First-principles data

Compound & Space group & System & Functional & Result & measured \\
\hline
SrCaMn2O6 & P21/m & - & r2SCAN+U & theoretical energy band gap 1.13 eV & - \\
orthorhombic CdCl$_3$Tl & Pnma & - & HSE06 & theoretical energy band gap 4.01 eV & - \\
ZrNH & F-43m & compare: mixture & LDA & DFT-LDA atomic volume 10.07 A^3/atom; formation energy in the local density approximation -1.379 eV/atom & - \\
monoclinic Al$_2$HgO$_4$ & C2/m & - & DD-r2SCANH with spin-orbit coupling & difference between the lowest direct and fundamental band gaps (E$_{dir}$ − E$_g$) in DD-r2SCANH 0.02 eV & - \\
Zr4VSb3 & Cmcm & - & PBE & formation enthalpy -0.49 eV/atom & - \\
monoclinic O$_6$Pb$_2$WZn & Cm & - & r2SCAN+rVV10 & cell volume per atom 13.2 A^3/atom & - \\
hexagonal B$_6$GdNb$_2$ & P6$_3$/mmc & - & r2SCAN & crystal density 7.45 g/cm^3; crystal binding energy relative to isolated atoms 6.70 eV/atom; density of states at the Fermi energy 0.18 per eV per atom & - \\
RbSiF5 & Pnma & - & PBE0 & theoretical energy band gap 9.95 eV & - \\
cubic Cu$_4$S$_4$Si & P$\bar{4}$3m & - & r2SCAN+rVV10 & formation enthalpy -0.36 eV/atom & - \\
AgO & P42/mmc & - & anisotropic Eliashberg theory in PBEsol & superconducting critical temperature T$_c$ (anisotropic Migdal–Eliashberg) 6.6 K & - \\
Ce4Ni3Pt & Pmm2 & - & r2SCAN & magnetic moment per atom 0.52 Bohr magnetons per atom & - \\
Rb2AgPtBr6 & P-1 & - & HSEsol & theoretical smallest direct gap 1.03 eV; crystal density 5.32 g/cm^3; decomposition energy ΔE$_d$ (compound minus competing phases) 67 meV per atom & - \\
monoclinic GeRhTe & P2$_1$/c & - & r2SCAN & cell volume per atom 20.1 A^3/atom & - \\
cubic O$_2$Th & Fm$\bar{3}$m & - & r2SCAN & crystal density 9.97 g/cm^3; decomposition energy ΔE$_d$ (compound minus competing phases) -367 meV per atom; crystal binding energy relative to isolated atoms 8.05 eV/atom & density = 9.86 g/cm³ (theoretical density), cohesive energy = 7.95 eV per atom (cubic, atomization enthalpy at 298 K, thermochemical cycle) \\
Au3SBr & Pmma & - & HSE06 & theoretical smallest direct gap 2.40 eV & - \\
tetragonal C$_3$NbNiSc & P4/nmm & - & r2SCAN & crystal density 6.18 g/cm^3; crystal binding energy relative to isolated atoms 6.78 eV/atom; density of states at the Fermi energy 0.33 per eV per atom & - \\
Li2RaZnAs2 & P3m1 & - & r2SCAN & magnetic moment per atom 0.00 Bohr magnetons per atom & - \\
HoTeF & R-3m & - & r2SCAN+rVV10 & formation enthalpy -2.71 eV/atom & - \\
monoclinic O$_2$Zr & P2$_1$/m & - & PBE & magnetic moment per atom 0.00 Bohr magnetons per atom & - \\
tetragonal InPb$_4$Te$_5$ & I4/mmm & - & r2SCAN+rVV10 & formation enthalpy -0.45 eV/atom & - \\
half-Heusler CoHfSb & - & - & PBE & formation enthalpy -0.69 eV/atom & - \\
cubic Br$_6$Cs$_2$RbSc & Fm$\bar{3}$m & - & r2SCAN & magnetic moment per atom 0.00 Bohr magnetons per atom & - \\
orthorhombic N$_2$Ta$_3$ & Cmcm & - & r2SCAN & formation enthalpy -0.85 eV/atom & - \\
rhombohedral EuSe$_2$Tl & R$\bar{3}$m & - & r2SCAN+rVV10 & cell volume per atom 29.4 A^3/atom & - \\